First-principles data

DFT (r2SCAN) gives the (110) surface of Pd2RhTe4 (C2/m) (ending in Te over Pd) a work function of 4.9 eV.
hybrid DFT (HSE06) gives a (001)-oriented SrGeOSe2 surface (P212121) (Se-terminated, with Sr beneath, from the bulk band edges) an ionization energy of 6.0 eV.
r²SCAN+rVV10 predicts that Ca2CdI6 (C2/m) has a single-layer electron affinity of 3.60 eV, a layer thickness between outermost atomic planes of 3.60 angstrom, a monolayer strain on release from the crystal of 0.0 %, a repeat distance per layer in the bulk of 6.98 angstrom and a minimum interatomic separation between neighbouring layers of 4.23 angstrom.
r²SCAN with HSE06 band edges predicts that interstitial Cu in Pb2ZrTiO6 (R3m) (in the growth that favours it most) (remark: further charges may be stable) has a ΔHf (EF = E_VBM + Eg/2) of 1.72 eV.
hybrid DFT (HSE06) predicts that vanadium incorporated on the U sublattice in Ba2CaUO6 (C2/m) has a (+/2+) thermodynamic transition level above the valence band edge of 0.81 eV, a (+/2+) thermodynamic transition level below the conduction band edge of 3.30 eV, a (-/+) thermodynamic transition level above the valence band edge of 1.58 eV and a (-/+) thermodynamic transition level below the conduction band edge of 2.53 eV.
DFT (r2SCAN) predicts that Ge on Al's site next to N on O's site in alpha-Al2O3 (R-3c) has a minimum energy found with respect to the nearest pair for charge 0 and defect–defect distance 3.22 Å of 0.95 eV, a minimum energy found with respect to the nearest pair for charge 0 and defect–defect distance 3.43 Å of 0.99 eV, a minimum energy found with respect to the nearest pair for charge 0 and defect–defect distance 3.56 Å of 1.01 eV, a minimum energy found with respect to the nearest pair for charge 0 and defect–defect distance 3.86 Å of 0.98 eV, a minimum energy found with respect to the nearest pair for charge 0 and defect–defect distance 4.16 Å of 0.96 eV and a minimum energy found with respect to the nearest pair for charge 0 and defect–defect distance 4.33 Å of 1.00 eV.
DFT (r2SCAN) predicts that Fe and S on each other's sites in marcasite FeS2 (Pnnm) (charge: 0) has a site-exchange energy for two neighboring atoms of 6.30 eV.
r²SCAN+rVV10 predicts that Nd2Te5 (Cmcm) has a shortest Te–Te distance of 3.12 angstrom and a shortest Nd–Te distance of 3.24 angstrom.
r²SCAN+rVV10 with HSE06 band edges predicts that Cd on S's site in MgCd3S4 (P-43m) (remark: further charges may be stable) has a zero-phonon line for hole capture in charge state 0 of 1.86 eV, a lattice relaxation energy for hole capture by the 0 charge state of 0.55 eV, an average vibrational quantum for hole capture by a center of charge 0 of 21 meV, a crossing-point barrier for nonradiative multiphonon hole capture by the center in charge state 0 of 0.77 eV, a photoluminescence peak energy for radiative recombination of a valence-band hole with the defect in charge state 0 of 1.31 eV and a free-to-bound emission linewidth at 300 K (hole capture in charge state 0) of 0.41 eV.
r²SCAN+rVV10 with HSE06 band edges predicts that Al incorporated on the Ge sublattice (Al_Ge) in β-GeSe2 (P21/c) (site 4e at 0.33 0.69 0.23, in the growth that favours it most) has a formation energy in the +1 charge state with the Fermi level at the valence band maximum of 0.71 eV, a formation energy in the 0 charge state with the Fermi level at the valence band maximum of 0.83 eV and a formation energy in the -1 charge state with the Fermi level at the valence band maximum of 1.43 eV.
r²SCAN+U gives a (100)-oriented SrMo2O2(P2O7)2 surface (P21/c) (O-terminated, with a half layer of O, O, Mo and P beneath) a μ_loc (topmost Mo atoms) of 0.42 μB.
r²SCAN with HSE06 band edges predicts that H vacancy in NaYRuH6 (F-43m) has an unpaired-electron count n_unp at a net charge of +1 of 0.00, an unpaired-electron count n_unp at a net charge of 0 of 1 and an unpaired-electron count n_unp at a net charge of -1 of 0.00.